1. reaction Ru(acac)2(CO)2* → Ru(CH3C(O)CC(CH3)O)(acac)(CO)2* + H* on Al-terminated RuAl(100) precovered with 2.5 CH3 per nm², 1.61 nm² cell, acac: acetylacetonate: rev-vdW-DF2 (remark: this method missed its lab check on clean surfaces' barriers; the barrier may be far too high, as the path may not begin at the reactant's lowest pose; any barrier to entering the layer is left out) ETS − E(gas-phase reactant) -2.97 eV
2. reaction Mo((CH3)3CN)2Cl2* → Mo((CH3)3CN)Cl2* + (CH3)3CN* on Mo(110) precovered with 5.7 CH3 per nm², 1.75 nm² cell: optB88-vdW//rev-vdW-DF2 (remark: the same calculation in rev-vdW-DF2 missed its lab check on clean surfaces' barriers; a ligand has nearly left the adsorbed molecule; the barrier may be too high, as the path starts above the reactants' lowest state) transition-state energy relative to the adsorbed reactant 0.93 eV
3. Ta4N5 (space group I4/m), point defect Zn_i: optB86b-vdW on r²SCAN geometries (remark: not checked against measurements) heat of solution of Zn from bulk zinc 2.18 eV
4. OH⁻ attack on the SiH(OH)-SiH2 Si-Si bond of the ring SiH(OH)(SiH2)5 in water (cluster model of amorphous Si), 3 further explicit waters, etchant at 1 mol/L, associative path: PBE0-D3(BJ)/SMD//B3LYP-D4 (remark: this method missed its lab check) Gibbs energy ΔG of the post-reactive complex relative to the reactants at infinite separation (25 °C) -80.9 kJ/mol
5. substitutional gold on an zirconium site in a-Zr41Si11N48, mean over sites: PBEsol on r²SCAN geometries (remark: not checked against measurements; a learned potential made the glass; some hops don't start from their lowest state; sites were chosen for an easy hop of the host's atom) Em (hop into adjacent Zr vacancy) 0.35 eV
6. lattice diffusion of Co in Cu: r²SCAN (remark: this method missed its lab check) activation energy for diffusion (including any defect formation energy) 1.98 eV
7. Ru2Si (space group Pnma), free-standing 0.2 nm thick (010) film, 1 atomic layer: r²SCAN (remark: not checked against measurements; magnetic here, unlike the bulk, perhaps spuriously) energy per atom relative to the bulk crystal at 0 K 1.906 eV per atom, effective surface energy γ_eff at 0 K (excess energy per nominal area) 2.35 J m-2
8. amorphous InGaZnO_x (In/Ga/Zn molar ratio 10/1/1), In atom (bonded to 6 O; 3.62 Å from the defect) at interstitial H (charge +1; as a hydroxyl; nearest metals Zn at 2.5 Å, In at 2.8 Å, In at 2.9 Å, In at 3.0 Å and In at 3.0 Å): LAK on r²SCAN geometries (remark: such values missed their lab check, which had only other elements; a learned potential made the glass; the structure isn't a minimum in HSE06; includes a lasting rearrangement of the glass) C_Q(¹¹⁵In) 114 MHz